{"compound": "La2CuGa3", "space_group": "Fmmm", "method": "DFT (r2SCAN)", "volume per atom [A^3/atom]": 23.2}